Relaxed structures from a DFT study of interstitial Ge at the Lomer edge dislocation in Ge (Fd-3m)

They can include metastable forms and reference structures, such as a clean host or a free molecule. Learned potentials proposed many of the starting structures, and made any amorphous part.

The defect in the dipole's cell (Ge561, charge -2, net moment 1.5 μB), relaxed in r2SCAN:
561
Lattice="19.962 -20.1924 -2.0262 19.9653 20.1924 1.9898 0 0 16.0607" pbc="T T T"
Ge 32.731 -6.357 -0.066
Ge 20.057 -18.036 -0.022
Ge 18.171 -16.556 -0.021
Ge 22.16 -16.59 -0.025
Ge 20.494 -12.274 -0.021
Ge 24.51 -12.268 -0.027
Ge 16.585 -12.224 -0.018
Ge 12.658 -12.1 -0.016
Ge 10.646 -10.773 -0.014
Ge 14.661 -10.775 -0.017
Ge 18.558 -10.802 -0.019
Ge 22.504 -10.823 -0.024
Ge 26.577 -10.839 -0.029
Ge 8.658 -6.777 -0.012
Ge 12.65 -6.776 -0.016
Ge 16.524 -6.612 -0.018
Ge 20.399 -6.495 -0.022
Ge 24.434 -6.449 -0.025
Ge 28.592 -6.285 -0.013
Ge 10.653 -5.477 -0.014
Ge 6.796 -5.267 -0.012
Ge 14.513 -5.267 -0.016
Ge 18.359 -5.059 -0.019
Ge 22.333 -5.028 -0.019
Ge 34.882 -4.974 -0.041
Ge 26.401 -4.943 -0.022
Ge 30.724 -4.834 -0.044
Ge 9.406 -1.31 -0.013
Ge 11.896 -1.31 -0.014
Ge 5.651 -0.819 -0.009
Ge 15.643 -0.82 -0.019
Ge 1.628 -0.743 -0.008
Ge 19.65 -0.739 -0.024
Ge 23.662 -0.671 -0.03
Ge 37.523 -0.688 -0.045
Ge 33.423 -0.592 -0.016
Ge 19.703 -19.442 1.989
Ge 22.342 -15.156 1.984
Ge 18.359 -15.138 1.987
Ge 20.396 -13.702 1.985
Ge 24.432 -13.735 1.981
Ge 16.509 -13.601 1.987
Ge 10.651 -9.434 1.993
Ge 14.666 -9.432 1.99
Ge 18.563 -9.405 1.988
Ge 22.507 -9.369 1.983
Ge 26.581 -9.336 1.979
Ge 30.624 -9.327 1.976
Ge 8.639 -8.108 1.996
Ge 12.662 -8.108 1.992
Ge 16.59 -7.985 1.989
Ge 20.493 -7.924 1.986
Ge 24.507 -7.916 1.982
Ge 28.596 -7.82 1.978
Ge 10.655 -4.175 1.994
Ge 6.891 -3.906 1.996
Ge 14.422 -3.904 1.992
Ge 18.153 -3.643 1.988
Ge 22.093 -3.591 1.984
Ge 26.116 -3.494 1.981
Ge 35.209 -3.539 1.97
Ge 31.138 -3.441 1.974
Ge 8.887 -2.599 1.995
Ge 12.423 -2.599 1.994
Ge 5.223 -2.218 1.999
Ge 16.09 -2.215 1.99
Ge 20.009 -2.143 1.987
Ge 23.977 -2.09 1.985
Ge 33.283 -2.093 1.97
Ge 37.296 -2.115 1.967
Ge 27.777 -1.729 1.982
Ge 30.151 -1.249 1.985
Ge 8.282 1.975 1.998
Ge 13.009 1.975 1.991
Ge 4.116 2.116 2.002
Ge 17.163 2.121 1.986
Ge 21.17 2.17 1.984
Ge 36.067 2.212 1.971
Ge 25.076 2.274 1.981
Ge 32.346 2.548 1.976
Ge 28.814 2.586 1.977
Ge 10.645 3.248 1.994
Ge 6.31 3.5 1.999
Ge 14.976 3.506 1.99
Ge 19.075 3.614 1.987
Ge 23.028 3.682 1.983
Ge 26.813 3.9 1.978
Ge 34.356 3.865 1.974
Ge 30.595 4.152 1.976
Ge 8.627 7.835 1.996
Ge 12.673 7.833 1.991
Ge 16.752 7.921 1.988
Ge 20.756 7.932 1.983
Ge 24.666 7.98 1.98
Ge 28.599 8.093 1.978
Ge 10.653 9.345 1.994
Ge 14.691 9.344 1.989
Ge 18.751 9.377 1.985
Ge 22.695 9.4 1.981
Ge 26.596 9.42 1.979
Ge 24.752 13.58 1.978
Ge 16.87 13.723 1.978
Ge 20.885 13.695 1.981
Ge 22.92 15.133 1.983
Ge 18.954 15.157 1.985
Ge 20.06 -18.035 3.995
Ge 18.176 -16.554 3.996
Ge 22.162 -16.589 3.992
Ge 20.494 -12.273 3.993
Ge 24.51 -12.268 3.989
Ge 16.584 -12.225 3.994
Ge 12.659 -12.1 3.997
Ge 10.648 -10.772 4.001
Ge 14.662 -10.775 3.997
Ge 18.558 -10.803 3.994
Ge 22.504 -10.822 3.991
Ge 26.577 -10.839 3.986
Ge 8.659 -6.777 4.004
Ge 12.65 -6.776 4
Ge 16.524 -6.613 3.998
Ge 20.399 -6.495 3.993
Ge 24.433 -6.449 3.988
Ge 32.731 -6.356 4.013
Ge 28.592 -6.285 3.967
Ge 10.654 -5.477 4.002
Ge 6.797 -5.267 4.004
Ge 14.513 -5.267 3.999
Ge 18.359 -5.06 3.995
Ge 22.333 -5.028 3.988
Ge 34.882 -4.972 3.982
Ge 26.401 -4.945 3.984
Ge 30.724 -4.832 3.995
Ge 9.406 -1.31 4.003
Ge 11.896 -1.31 4.002
Ge 5.651 -0.819 4.009
Ge 15.643 -0.82 3.998
Ge 1.628 -0.743 4.012
Ge 19.651 -0.739 3.997
Ge 23.661 -0.671 4
Ge 37.523 -0.688 3.98
Ge 33.423 -0.593 3.959
Ge 27.569 -0.429 4.033
Ge 7.875 0.559 4.006
Ge 13.421 0.562 4
Ge 3.776 0.698 4.011
Ge 17.508 0.707 3.995
Ge 21.523 0.764 3.994
Ge 35.629 0.816 3.979
Ge 25.446 0.945 4.047
Ge 31.816 1.237 3.974
Ge 29.306 1.272 3.979
Ge 10.646 4.783 4.002
Ge 6.444 4.963 4.007
Ge 14.846 4.965 3.998
Ge 18.903 5.044 3.995
Ge 22.867 5.086 3.995
Ge 34.461 5.241 3.976
Ge 26.737 5.262 3.987
Ge 30.606 5.457 3.983
Ge 8.599 6.318 4.004
Ge 12.694 6.318 4
Ge 16.819 6.46 3.998
Ge 20.838 6.513 3.995
Ge 24.727 6.61 3.988
Ge 28.61 6.761 3.986
Ge 32.602 6.758 3.98
Ge 14.701 10.842 3.999
Ge 18.763 10.824 3.995
Ge 22.702 10.794 3.989
Ge 26.6 10.761 3.987
Ge 24.678 12.21 3.988
Ge 16.768 12.272 3.996
Ge 20.776 12.273 3.992
Ge 12.701 12.36 4
Ge 23.133 16.549 3.991
Ge 19.21 16.584 3.994
Ge 21.273 18.039 3.992
Ge 19.691 -19.444 6.001
Ge 22.343 -15.154 6
Ge 18.361 -15.136 6.003
Ge 20.398 -13.7 6.001
Ge 24.433 -13.734 5.997
Ge 16.514 -13.596 6.004
Ge 10.652 -9.434 6.009
Ge 14.666 -9.434 6.006
Ge 18.562 -9.406 6.003
Ge 22.507 -9.37 5.998
Ge 26.583 -9.331 5.991
Ge 30.62 -9.325 5.99
Ge 8.64 -8.108 6.011
Ge 12.663 -8.108 6.007
Ge 16.589 -7.986 6.005
Ge 20.492 -7.925 6.001
Ge 24.506 -7.915 5.995
Ge 28.595 -7.804 5.982
Ge 10.652 -4.174 6.009
Ge 6.878 -3.905 6.012
Ge 14.427 -3.904 6.008
Ge 18.173 -3.643 6.003
Ge 22.145 -3.598 5.998
Ge 26.247 -3.487 5.992
Ge 34.971 -3.498 5.985
Ge 30.614 -3.219 5.953
Ge 8.879 -2.599 6.01
Ge 12.424 -2.6 6.009
Ge 5.201 -2.218 6.014
Ge 16.102 -2.217 6.004
Ge 20.043 -2.147 6
Ge 24.05 -2.099 5.996
Ge 37.165 -2.111 5.983
Ge 32.993 -1.978 5.979
Ge 28.184 -1.929 5.953
Ge 8.283 1.975 6.014
Ge 13.011 1.975 6.008
Ge 4.117 2.116 6.019
Ge 17.166 2.12 6.004
Ge 21.174 2.169 6.004
Ge 36.071 2.216 5.983
Ge 25.067 2.297 6.045
Ge 28.812 2.592 5.983
Ge 32.373 2.557 5.972
Ge 10.646 3.248 6.011
Ge 6.311 3.501 6.015
Ge 14.977 3.505 6.007
Ge 19.078 3.612 6.004
Ge 23.019 3.697 6.024
Ge 26.815 3.911 6.003
Ge 34.37 3.881 5.986
Ge 30.603 4.147 5.985
Ge 8.628 7.836 6.011
Ge 12.672 7.833 6.009
Ge 16.752 7.922 6.006
Ge 20.756 7.934 6.002
Ge 24.666 7.981 5.996
Ge 28.6 8.096 5.992
Ge 10.653 9.345 6.01
Ge 14.691 9.345 6.01
Ge 18.751 9.378 6.004
Ge 22.696 9.401 5.998
Ge 26.597 9.421 5.995
Ge 24.753 13.58 5.997
Ge 16.869 13.724 6.015
Ge 20.885 13.696 6.003
Ge 22.92 15.133 5.998
Ge 18.954 15.157 6.002
Ge 20.055 -18.036 8.008
Ge 18.173 -16.554 8.009
Ge 22.159 -16.589 8.006
Ge 20.495 -12.273 8.009
Ge 24.511 -12.265 8.003
Ge 16.587 -12.223 8.013
Ge 12.66 -12.101 8.015
Ge 10.651 -10.77 8.017
Ge 14.663 -10.775 8.014
Ge 18.559 -10.801 8.011
Ge 22.504 -10.821 8.006
Ge 26.577 -10.836 8
Ge 8.655 -6.776 8.019
Ge 12.649 -6.775 8.015
Ge 16.524 -6.613 8.013
Ge 20.399 -6.497 8.009
Ge 24.429 -6.451 8.004
Ge 28.561 -6.296 7.996
Ge 32.662 -6.303 7.992
Ge 10.651 -5.477 8.017
Ge 6.79 -5.267 8.019
Ge 14.513 -5.268 8.015
Ge 18.361 -5.061 8.01
Ge 22.336 -5.033 8.006
Ge 34.824 -4.957 7.992
Ge 26.397 -4.949 8
Ge 30.606 -4.756 7.975
Ge 9.405 -1.31 8.018
Ge 11.897 -1.31 8.017
Ge 5.644 -0.821 8.023
Ge 15.654 -0.821 8.012
Ge 1.614 -0.746 8.026
Ge 19.676 -0.744 8.009
Ge 23.708 -0.687 8.007
Ge 37.5 -0.693 7.991
Ge 33.389 -0.561 7.99
Ge 27.806 -0.548 7.992
Ge 7.872 0.557 8.021
Ge 13.427 0.56 8.014
Ge 3.769 0.696 8.025
Ge 17.524 0.703 8.009
Ge 21.555 0.757 8.006
Ge 25.571 0.846 8.005
Ge 35.619 0.82 7.991
Ge 29.346 1.313 7.996
Ge 31.842 1.299 7.997
Ge 10.646 4.783 8.018
Ge 6.445 4.964 8.022
Ge 14.846 4.966 8.014
Ge 18.905 5.043 8.012
Ge 22.862 5.096 8.025
Ge 34.468 5.249 7.993
Ge 26.74 5.274 8.005
Ge 30.611 5.459 7.99
Ge 8.599 6.319 8.02
Ge 12.694 6.319 8.017
Ge 16.819 6.459 8.015
Ge 20.833 6.519 8.017
Ge 24.727 6.616 8.007
Ge 28.616 6.766 8.001
Ge 32.606 6.761 7.995
Ge 14.709 10.828 8.031
Ge 18.763 10.824 8.014
Ge 22.704 10.795 8.006
Ge 26.602 10.762 8.003
Ge 24.679 12.209 8.004
Ge 12.713 12.338 8.034
Ge 16.77 12.266 8.019
Ge 20.776 12.271 8.009
Ge 19.118 16.593 8.01
Ge 23.095 16.551 8.006
Ge 21.219 18.039 8.007
Ge 19.69 -19.444 10.015
Ge 22.344 -15.154 10.013
Ge 18.361 -15.136 10.017
Ge 20.398 -13.7 10.015
Ge 24.434 -13.732 10.011
Ge 16.515 -13.596 10.021
Ge 10.651 -9.433 10.025
Ge 14.665 -9.433 10.021
Ge 18.562 -9.406 10.02
Ge 22.505 -9.37 10.014
Ge 26.577 -9.335 10.009
Ge 30.609 -9.322 10.006
Ge 8.638 -8.107 10.027
Ge 12.662 -8.107 10.023
Ge 16.589 -7.986 10.021
Ge 20.491 -7.925 10.018
Ge 24.504 -7.915 10.012
Ge 28.586 -7.81 10.008
Ge 10.651 -4.174 10.025
Ge 6.876 -3.904 10.027
Ge 14.428 -3.904 10.022
Ge 18.178 -3.643 10.018
Ge 22.154 -3.6 10.014
Ge 26.262 -3.491 10.011
Ge 34.955 -3.496 10.002
Ge 30.607 -3.241 10.005
Ge 8.878 -2.599 10.025
Ge 12.424 -2.6 10.024
Ge 5.197 -2.219 10.029
Ge 16.106 -2.218 10.02
Ge 20.051 -2.15 10.017
Ge 24.064 -2.103 10.015
Ge 37.153 -2.111 9.998
Ge 28.225 -1.957 10.01
Ge 32.98 -1.972 10.002
Ge 8.281 1.974 10.028
Ge 13.014 1.974 10.021
Ge 4.114 2.115 10.033
Ge 17.174 2.118 10.016
Ge 21.19 2.161 10.014
Ge 25.132 2.235 10.012
Ge 36.065 2.215 10.001
Ge 28.828 2.597 10.007
Ge 32.373 2.584 10.006
Ge 10.647 3.246 10.025
Ge 6.309 3.5 10.029
Ge 14.982 3.503 10.02
Ge 19.09 3.607 10.016
Ge 23.059 3.659 10.013
Ge 26.825 3.906 10.009
Ge 34.377 3.89 10.004
Ge 30.605 4.167 10.006
Ge 8.626 7.836 10.027
Ge 12.669 7.834 10.025
Ge 16.754 7.917 10.027
Ge 20.748 7.945 10.017
Ge 24.666 7.988 10.012
Ge 28.606 8.097 10.009
Ge 10.648 9.348 10.024
Ge 14.693 9.335 10.032
Ge 18.746 9.382 10.021
Ge 22.694 9.404 10.014
Ge 26.6 9.421 10.011
Ge 24.744 13.583 10.011
Ge 16.834 13.741 10.02
Ge 20.867 13.701 10.016
Ge 22.906 15.133 10.013
Ge 18.926 15.159 10.016
Ge 20.06 -18.034 12.021
Ge 18.176 -16.554 12.023
Ge 22.162 -16.588 12.019
Ge 20.494 -12.274 12.025
Ge 24.51 -12.266 12.02
Ge 16.584 -12.226 12.031
Ge 12.659 -12.1 12.031
Ge 10.648 -10.773 12.032
Ge 14.662 -10.775 12.029
Ge 18.557 -10.803 12.028
Ge 22.504 -10.822 12.022
Ge 26.576 -10.837 12.018
Ge 8.654 -6.775 12.034
Ge 12.649 -6.775 12.03
Ge 16.524 -6.612 12.028
Ge 20.399 -6.496 12.024
Ge 24.429 -6.451 12.02
Ge 28.561 -6.295 12.02
Ge 32.662 -6.303 12.016
Ge 10.651 -5.476 12.032
Ge 6.79 -5.266 12.034
Ge 14.513 -5.267 12.03
Ge 18.361 -5.061 12.026
Ge 22.337 -5.032 12.024
Ge 34.824 -4.957 12.011
Ge 26.397 -4.949 12.022
Ge 30.606 -4.756 12.036
Ge 9.405 -1.31 12.032
Ge 11.897 -1.31 12.031
Ge 5.644 -0.821 12.037
Ge 15.655 -0.821 12.027
Ge 1.614 -0.746 12.039
Ge 19.677 -0.744 12.024
Ge 23.709 -0.688 12.023
Ge 37.5 -0.693 12.005
Ge 33.389 -0.561 12.015
Ge 27.807 -0.549 12.028
Ge 7.871 0.558 12.035
Ge 13.428 0.56 12.029
Ge 3.768 0.697 12.04
Ge 17.524 0.703 12.023
Ge 21.555 0.757 12.022
Ge 25.572 0.845 12.019
Ge 35.619 0.82 12.009
Ge 29.346 1.313 12.019
Ge 31.843 1.299 12.015
Ge 10.645 4.782 12.032
Ge 6.444 4.963 12.036
Ge 14.846 4.963 12.027
Ge 18.91 5.037 12.022
Ge 22.864 5.094 12.002
Ge 34.468 5.249 12.015
Ge 26.741 5.272 12.013
Ge 30.611 5.458 12.022
Ge 8.598 6.318 12.034
Ge 12.692 6.316 12.03
Ge 16.826 6.448 12.026
Ge 20.836 6.516 12.013
Ge 24.729 6.613 12.014
Ge 28.616 6.765 12.016
Ge 32.606 6.76 12.013
Ge 18.752 10.832 12.026
Ge 22.698 10.798 12.021
Ge 26.599 10.763 12.018
Ge 14.684 10.852 12.029
Ge 24.674 12.211 12.018
Ge 16.752 12.278 12.028
Ge 20.768 12.275 12.023
Ge 12.673 12.379 12.03
Ge 19.107 16.593 12.025
Ge 23.09 16.551 12.021
Ge 21.212 18.038 12.022
Ge 19.703 -19.442 14.028
Ge 22.342 -15.156 14.029
Ge 18.358 -15.138 14.033
Ge 20.396 -13.702 14.031
Ge 24.432 -13.735 14.026
Ge 16.508 -13.601 14.038
Ge 10.651 -9.435 14.039
Ge 14.665 -9.433 14.036
Ge 18.563 -9.405 14.034
Ge 22.507 -9.37 14.03
Ge 26.583 -9.331 14.027
Ge 30.619 -9.325 14.022
Ge 8.639 -8.109 14.041
Ge 12.662 -8.108 14.037
Ge 16.589 -7.985 14.035
Ge 20.492 -7.924 14.032
Ge 24.506 -7.915 14.029
Ge 28.595 -7.805 14.034
Ge 10.652 -4.173 14.04
Ge 6.878 -3.904 14.041
Ge 14.427 -3.904 14.037
Ge 18.173 -3.642 14.033
Ge 22.145 -3.598 14.031
Ge 26.247 -3.487 14.029
Ge 34.971 -3.498 14.019
Ge 8.879 -2.598 14.04
Ge 12.424 -2.6 14.039
Ge 5.201 -2.218 14.045
Ge 16.102 -2.216 14.035
Ge 20.043 -2.147 14.033
Ge 24.05 -2.098 14.035
Ge 37.164 -2.111 14.013
Ge 32.992 -1.977 14.025
Ge 8.282 1.975 14.042
Ge 13.011 1.974 14.036
Ge 4.117 2.116 14.047
Ge 17.166 2.119 14.029
Ge 21.176 2.167 14.027
Ge 36.071 2.216 14.018
Ge 25.068 2.296 13.979
Ge 28.813 2.59 14.034
Ge 32.373 2.558 14.04
Ge 10.646 3.246 14.039
Ge 6.311 3.5 14.043
Ge 14.977 3.504 14.034
Ge 19.08 3.608 14.032
Ge 23.02 3.695 14.003
Ge 26.816 3.91 14.015
Ge 34.37 3.881 14.021
Ge 30.602 4.146 14.027
Ge 8.626 7.836 14.041
Ge 12.669 7.833 14.036
Ge 16.755 7.916 14.026
Ge 20.757 7.932 14.024
Ge 24.667 7.98 14.024
Ge 28.6 8.095 14.024
Ge 10.648 9.348 14.04
Ge 14.693 9.335 14.025
Ge 18.752 9.374 14.026
Ge 22.696 9.399 14.025
Ge 26.597 9.42 14.024
Ge 24.744 13.582 14.025
Ge 16.834 13.741 14.035
Ge 20.867 13.701 14.03
Ge 22.906 15.133 14.028
Ge 18.926 15.159 14.032
Ge 30.614 -3.22 14.059
Ge 28.186 -1.931 14.066
Ge 27.572 -0.433 15.988
Ge 7.875 0.559 16.05
Ge 13.421 0.561 16.044
Ge 17.508 0.707 16.038
Ge 21.524 0.762 16.037
Ge 35.629 0.816 16.022
Ge 25.449 0.944 15.978
Ge 31.818 1.239 16.037
Ge 29.309 1.268 16.037
Ge 10.646 4.783 16.047
Ge 14.845 4.965 16.041
Ge 18.903 5.043 16.037
Ge 22.867 5.085 16.03
Ge 34.461 5.241 16.032
Ge 26.737 5.262 16.03
Ge 30.606 5.457 16.03
Ge 8.599 6.318 16.049
Ge 12.693 6.318 16.044
Ge 16.819 6.459 16.039
Ge 20.838 6.512 16.034
Ge 24.727 6.61 16.032
Ge 28.61 6.761 16.031
Ge 32.602 6.758 16.028
Ge 14.709 10.827 16.027
Ge 18.766 10.82 16.034
Ge 22.704 10.792 16.032
Ge 26.601 10.761 16.032
Ge 24.678 12.209 16.032
Ge 12.713 12.337 16.027
Ge 16.771 12.263 16.033
Ge 20.777 12.269 16.034
Ge 19.117 16.593 16.04
Ge 23.095 16.552 16.036
Ge 21.219 18.04 16.037
Ge 3.776 0.698 16.054
Ge 6.444 4.963 16.052
